Rb2P3N3 (space group Fmmm) by OFR2 => V/N 24 Å^3/atom
WVN (space group C2/m) by SevenNet-0 (machine-learned potential) => bulk modulus B 381 GPa
NbCo5 (space group Cmmm), on the lattice of NbIr5 by DFT-HSE06 (remark: doubtful: the cell isn't fully relaxed) => density of states within about 0.2 eV of the Fermi energy 0.440 states/eV per atom, near-EF spin polarization -22.59 %, largest single-site spin moment (m_max) 2.214 μB
TlCoF6 (space group R-3) by DFT-r2SCAN (remark: doubtful: two programs disagree under PBEsol) => unit-cell parameter a 5.114 angstrom